When the V_Mg defect in MgHg₂S₃ [Imm2] (in the growth that favours it most) is calculated with r²SCAN+rVV10 with HSE06 band edges, the defect formation energy of the -2 charge state for EF at the valence band edge is 3.34 eV.